DFT results

Within r²SCAN, MgRu4Ti3 in #166 (ε_biax = +1% in the (0001) plane) is found to have a (0001) out-of-plane strain of -1.006 %.
Within r²SCAN, Co2TiSi2 in I4/mmm is found to have an E_form of -0.57 eV per atom.
Within GGA-PBEsol, HfK2Li2S4 in #12 (lattice parameters set to K2Li2HfSe4 values) (remark: doubtful) is found to have an electron band mass of 0.57 m_e.
TaCoSi in F-43m was studied in LDA (VWN), where its directional harmonic mean hole mass ⟨1/m_h*⟩⁻¹ equals 0.653 m_e.
Within GGA-PBEsol, AsPd5V in #123 is found to have a G_VRH of 65.15 GPa, a modulus of elasticity (Hill average) of 174.9 GPa, an elastic stiffness constant C11 of 249.3 GPa, an elastic stiffness constant C12 of 155.0 GPa, an elastic stiffness constant C13 of 153.1 GPa and an elastic stiffness constant C33 of 244.0 GPa.
Within HSE, O4PtTi in #113 is found to have a calculated band gap of 2.58 eV.
MnNb8 in #139 was studied in PET-OMat-S (machine-learned potential), where its frequency of the lowest Γ-point optical mode (negative values denote imaginary frequencies) equals 101.0 cm-1.
Within AM05, N3Sn2Y in #139 is found to have a mean density of states in a window of roughly ±0.2 eV centred on E_F of 0.295 states/eV per atom.
Within PET-MAD-S 1.6 (machine-learned potential), In3O7V in #160 is found to have a frequency of the lowest Γ-point optical mode (negative values denote imaginary frequencies) of 13.84 cm-1.
HgIn2Pt3 in #123 was studied in HSE, where its mean density of states in a window of roughly ±0.2 eV centred on E_F equals 0.287 states/eV per atom.
yttrium(III) oxide in #61 (lattice parameters set to In2O3 values) was studied in r²SCAN, where its average nearest-neighbor distance equals 2.143 Å and its mean Y-site bond distance (CN = 6) equals 2.205 Å.
Within HISS, C12H12N2Te2 in #2 is found to have an electron band mass of 1.12 m_e.
arsenic(III) selenide in #12 was studied in rev-vdW-DF2, where its calculated band gap equals 0.51 eV. Experiment gives As2Se3 (amorphous) an optical gap of 1.8 eV (bulk glass).
Within evGW0@r2SCAN, Br4Cl2CsLiTe in #5 (under 4 GPa pressure) is found to have a calculated band gap of 4.04 eV.
Within GLLB-SC, C14H14N4O6 in #2 (under 1.5 GPa pressure) is found to have a calculated minimum vertical band gap of 4.137 eV.
Within r²SCAN, CrB-type yttrium monosilicide is found to have an a-axis length of 4.286 Å, a b-axis length of 10.56 Å, a cell parameter along the c axis of 3.837 Å, a density ρ of 4.475 g/cc, an average nearest-neighbor distance of 2.727 Å and a d_min(Y–first shell) of 2.957 Å. Experiment gives YSi (Cmcm) a = 4.25, c = 3.83 Å (on the paper's own axes) and a density of 4.53 g/cm³ (X-ray).